[HISS] KMgSbCl₆(112̄0) surface [P312], 13.4 Å film: VBM depth below vacuum = 7.7 eV
[DFT (r2SCAN)] NaCl-type MgSe, Hf at the Mg position, 1 in 16: unit-cell edge length a = 5.475 Å, average distance from the dopant site to its 6 nearest neighbors = 2.736 Å, volume change per atom = 0.621 %